crystal	space group	case	functional	remark	formation enthalpy [eV]
Ge6S3SeTe2	P1	neutral Se-on-Te antisite defect (site 1 of 2), 24-atom cell, from the pure elements	WC	doubtful: it includes the strain energy of another functional's geometry	-0.5
VW4Ge2Si8	Fmm2	neutral W vacancy (next to 1 Ge and 9 Si), 45-atom cell, from the pure elements	r2SCAN	-	3.4
Ta2Hf2C3	R3m	neutral interstitial Hf, 28-atom cell, from the pure elements	r2SCAN	-	8.6
NbTa2K3O9	Cmmm	neutral F in an interstitial position, 30-atom cell, from the pure elements	PBEsol	-	1.0
Pt8LaSr3	Cm	neutral Sr vacancy (next to 3 La, 12 Pt and 1 Sr), 36-atom cell, from the pure elements	BEEF-vdW	doubtful: it includes the strain energy of another functional's geometry	1.2
HfSeTe	C2/m	neutral Te vacancy, 36-atom cell, from the pure elements	PET-OMat-S (machine-learned potential)	doubtful: it includes the strain energy of another functional's geometry	2.0
Ga2B5N6As	Cm	neutral N vacancy (site 5 of 6), 42-atom cell, from the pure elements	PBEsol	-	2.7
CsRbCdHgSb2	P3m1	neutral H interstitial, 24-atom cell, from the pure elements	TM	doubtful: it includes the strain energy of another functional's geometry	0.8
VMo3S5Se3	P3m1	neutral Se vacancy (site 2 of 3), 36-atom cell, from the pure elements	rVV10	-	2.5
MgLa2Zn3In4	P-4m2	neutral In vacancy (site 1 of 3), 30-atom cell, from the pure elements	r2SCAN	-	1.6
GaIn2Sc3N6	P-3m1	neutral O in an interstitial position, 36-atom cell, from the pure elements	LDA	doubtful: it includes the strain energy of another functional's geometry	-0.9
InGa5P3As3	Pmm2	neutral O interstitial, 24-atom cell, from the pure elements	r2SCAN	-	-1.4
AlGa3P3Sb	Amm2	neutral Ga-on-Al antisite defect, 32-atom cell, from the pure elements	r2SCAN	-	0.2
Pd7MgAs2Te2	I4/mmm	neutral Te-on-Pd antisite defect (6-fold site), 24-atom cell, from the pure elements	TM	doubtful: it includes the strain energy of another functional's geometry	1.5
Sn2SSe3	Pmn21	neutral Se-on-S antisite defect, 24-atom cell, from the pure elements	r2SCAN+D3(BJ)	-	0.2
Heusler AlCo2Nb	-	neutral H in an interstitial position, 32-atom cell, from the pure elements	PET-OMat-S (machine-learned potential)	-	0.4